Calculated properties

CaRhSn2 (space group Cmcm), (001) surface, 14.9 Å film; HSE06 (remark: doubtful); near-Fermi-level density of states (DOS, window half-width ≈ 0.2 eV) 0.346 states/eV per atom
tetragonal MnPd4Cu4 (space group I4/mmm), (100) facet, 7.9 Å film; LDA; near-Fermi-level density of states (DOS, window half-width ≈ 0.2 eV) 0.521 states/eV per atom; DOS spin polarization near EF -4.48 %; largest local spin magnetic moment μ_spin 3.703 μB